Simulation summary

When the neutral carbon vacancy (site 5 of 5) in aluminum hafnium zirconium carbide Al4HfZrC5 (space group R3m, no. 160) (supercell of 33 atoms) is calculated with LDA, the mean radial shift ⟨Δr⟩ of the defect's first neighbours (negative if inward) is 0.092 Å and the maximum change in position of a host atom is 0.483 Å.